First-principles data

We ran r2SCAN on GaAuBaSe$_{3}$ in Fdd2, orthorhombic and found that its atomic volume is 29 Å^3/atom.
We ran r2SCAN on LaSc2N3 in Imm2 and found that its atomic volume is 14 Å^3/atom.
We ran r2SCAN+rVV10 on InHgSb$_{2}$ in R$\bar{3}$m, rhombohedral and found that its atomic volume is 27 Å^3/atom.
We ran r2SCAN on Ge$_{2}$IrO$_{6}$ in P2$_{1}$/c, monoclinic and found that its atomic volume is 10 Å^3/atom.